Sn substituting for As (6-fold site) in BaAs2O6 (C2/c) (1 in 8) was studied in PBEsol (remark: doubtful), where its net spin magnetization integrated over the cell equals 0.333 Bohr magnetons and its largest on-site spin moment equals 0.041 Bohr magnetons.

Within PBEsol+D3, Tl_i^0 in Na2AgTlF6 (R3) (30-atom host supercell) (remark: doubtful) is found to have a net spin magnetization integrated over the cell of 0.024 Bohr magnetons and a largest on-site spin moment of 0.007 Bohr magnetons.